Calculated properties

formula	case	theory	remark	Cl 2p3/2 BE (vs. EF, one-point calibration to experiment) [eV]
bare NiAl(110)	Cl atom (bonded to Nb, and to Al of the surface; one of 4 alike) of intact adsorbed NbCl5, coverage 1.08 per nm²	r²SCAN ΔSCF on r²SCAN+rVV10 geometries	its lab check passed, but had no case like this	198.46